First-principles data

compound	symmetry	case	theory	remark	result
Na3S4Ta	I-42m, tetragonal	-	SevenNet-0 (machine-learned potential)	-	elastic constant C44 6.63 GPa; Poisson's ratio (Hill average) 0.389; longitudinal speed of sound in a polycrystal 3.277 km/s; transverse speed of sound in a polycrystal 1.395 km/s; elastic Debye temperature 153.1 K
MgSc2Br6	C2/m	-	r2SCAN+D3(BJ)	-	volume 26 Å³ per atom
MnPt3Sb8	R-3, rhombohedral	neutral H interstitial, 24-atom supercell	DFT-r2SCAN	not the ground state	density of states within about 0.4 eV of the Fermi level 0.189 states/eV per atom; spin polarisation near the Fermi level 1.74 %; net spin moment of the cell 5.118 μB
BiCuPd6	P4/mmm, tetragonal	neutral Pd-site vacancy (next to 4 Cu and 8 Pd), 32-atom supercell	DFT-PBEsol	-	density of states within about 0.4 eV of the Fermi level 0.886 states/eV per atom